weberite-type La3TaO7 in Cmcm, -0.5% uniaxial strain along [100] | PET-OMat-S (machine-learned potential) | strain energy: 0.196 meV/atom | uniaxial tensile stress (negative in compression): -0.831 GPa
orthorhombic Ag1 Cs2 Se4 Ta1 in Fddd, +2% uniaxial strain parallel to [010] | optPBE-vdW | strain energy: 0.649 meV/atom | uniaxial tensile stress (negative in compression): 0.305 GPa
orthorhombic Ge5 Si1 Sn4 in Imm2, (010) in-plane biaxial strain of -1% | GFN1-xTB (tight binding) | strain energy: 1.191 meV/atom | ⟨σ∥⟩ (tension positive): -0.732 GPa
monoclinic Cs1 Nb1 Rb2 Se3 Te1 in Cm, +3% uniaxial strain parallel to [010] | MS0 | strain energy: 1.408 meV/atom | uniaxial tensile stress (negative in compression): 0.371 GPa
CdO in Fm-3m, -2.4% uniaxial strain along [001] | r²SCAN | strain energy: 3.687 meV/atom | uniaxial tensile stress (negative in compression): -3.882 GPa | density of states within about 0.2 eV of the Fermi energy: 0.041 states/eV per atom
orthorhombic Al2 Bi1 La1 O6 in Imm2, +1.5% uniaxial strain parallel to [100] | SevenNet-0 (machine-learned potential) | strain energy: 1.827 meV/atom | uniaxial tensile stress (negative in compression): 3.440 GPa
ScGaAlN3 in Imm2, -1% biaxial strain in the (001) plane | GGA-PBEsol | strain energy: 3.450 meV/atom | ⟨σ∥⟩ (tension positive): -5.376 GPa
monoclinic I3 P1 Zn3 in Pm, -2.4% uniaxial strain parallel to [100] | PET-OMat-S (machine-learned potential) | strain energy: 3.050 meV/atom | uniaxial tensile stress (negative in compression): -1.318 GPa
tetragonal Cd2 Hg1 Mg1 S4 in I-42m, (001) in-plane biaxial strain of -1% | mBEEF | strain energy: 1.064 meV/atom | ⟨σ∥⟩ (tension positive): -0.566 GPa
CoB in Pnma, -1.5% biaxial strain in the (010) plane | MACE-MPA-0 (machine-learned potential) | strain energy: 3.856 meV/atom | ⟨σ∥⟩ (tension positive): -5.569 GPa
orthorhombic barium titanium oxide, shear strain of +3% between the [010] and [001] directions | r²SCAN | strain energy: 0.688 meV/atom | shear component of the stress tensor: 0.581 GPa
tetragonal Cd1 Mg2 O4 Zn1 in P-4m2, +0.5% uniaxial strain parallel to [001] | r²SCAN | strain energy: 0.049 meV/atom | uniaxial tensile stress (negative in compression): 0.248 GPa
tetragonal Ge1 O4 Ti1 in I-4m2, (110) in-plane biaxial strain of -1.2% | r²SCAN | strain energy: 2.753 meV/atom | ⟨σ∥⟩ (tension positive): -3.367 GPa
monoclinic Mo2 S1 Se2 Te1 in Pm, (001) in-plane biaxial strain of -1% | DFT-LDA | strain energy: 2.930 meV/atom | ⟨σ∥⟩ (tension positive): -2.274 GPa
FeSi-type RuSi in P213, +3% uniaxial strain along [001] | CHGNet 0.3.0 (machine-learned potential) | strain energy: -8.479 meV/atom | uniaxial tensile stress (negative in compression): 0.112 GPa
tetragonal tristrontium aluminate in I4/mmm, (001) in-plane biaxial strain of -0.8% | PET-OMAD-S+D3(BJ) (machine-learned potential) | strain energy: 1.686 meV/atom | ⟨σ∥⟩ (tension positive): -2.766 GPa
orthorhombic Al4 As4 In1 Sb1 in Imm2, (001) in-plane biaxial strain of +1% | r²SCAN | strain energy: 1.592 meV/atom | ⟨σ∥⟩ (tension positive): 1.002 GPa
tetragonal Ag2 Al1 B1 S4 in I-4, (001) in-plane biaxial strain of -1.5% | r²SCAN | strain energy: 2.118 meV/atom | ⟨σ∥⟩ (tension positive): -1.252 GPa
beta-aluminium titanate in Cmcm, uniaxial ε_[001] = +2%, ε⊥ = 0 | PET-OMAD-S+D3(BJ) (machine-learned potential) | strain energy: 3.751 meV/atom | uniaxial tensile stress (negative in compression): 5.769 GPa
tetragonal Be1 Te2 Zn1 in P-4m2, uniaxial ε_[001] = +1.5%, ε⊥ = 0 | PET-OMAD-S (machine-learned potential) | strain energy: 1.415 meV/atom | uniaxial tensile stress (negative in compression): 1.195 GPa
tetragonal As1 B3 N2 in I-4m2, -2.4% uniaxial strain parallel to [001] | PET-OMAD-S (machine-learned potential) | strain energy: 6.342 meV/atom | uniaxial tensile stress (negative in compression): -9.714 GPa
AlN in F-43m, +4.5% uniaxial strain along [001], other dimensions held | PBEsol+D3(BJ) | strain energy: 18.01 meV/atom | uniaxial tensile stress (negative in compression): 12.92 GPa
full-Heusler TaFe2Al in Fm-3m, +2.4% biaxial strain in the (110) plane | GGA-PBEsol | strain energy: 20.06 meV/atom | ⟨σ∥⟩ (tension positive): 10.37 GPa
rhombohedral Cd4 S4 Se1 Zn1 in R3m, biaxially strained by +3.6% in the (0001) plane, cell otherwise fixed | GGA-PBEsol | strain energy: 25.52 meV/atom | ⟨σ∥⟩ (tension positive): 4.348 GPa
orthorhombic Se3 Te1 Zn4 in Pmm2, shear strain of +1.8% between the [100] and [001] directions | rVV10 | strain energy: 0.353 meV/atom | shear component of the stress tensor: 0.251 GPa
rhombohedral Al2 Ga2 N5 Sc1 in R3m, (0001) in-plane biaxial strain of -1% | r²SCAN | strain energy: 3.116 meV/atom | ⟨σ∥⟩ (tension positive): -4.382 GPa
MgCN2 in R-3m, -1% biaxial strain in the (11-20) plane | r²SCAN | strain energy: 2.349 meV/atom | ⟨σ∥⟩ (tension positive): -3.183 GPa
RbMgBi in P4/nmm, -2.25% biaxial strain in the (110) plane, other dimensions held | DFT-LDA | strain energy: 6.547 meV/atom | ⟨σ∥⟩ (tension positive): -1.498 GPa
hexagonal aluminium antimonide in P6₃/mmc, biaxially strained by +2% in the (0001) plane, cell otherwise fixed | GGA-PBEsol (remark: doubtful) | strain energy: 8.032 meV/atom
rhombohedral As1 Au1 Si1 in R3m, uniaxial ε_[11-20] = +3%, ε⊥ = 0 | PET-OMAD-S (machine-learned potential) | strain energy: 5.334 meV/atom | uniaxial tensile stress (negative in compression): 2.454 GPa
monoclinic Al1 O4 W1 in C2/m, (001) in-plane biaxial strain of +1% | GGA-PBEsol | strain energy: 2.514 meV/atom | ⟨σ∥⟩ (tension positive): 3.998 GPa
monoclinic Bi1 O5 V1 in C2/c, (001) in-plane biaxial strain of -0.75% | DFT-LDA | strain energy: 0.388 meV/atom | ⟨σ∥⟩ (tension positive): -0.527 GPa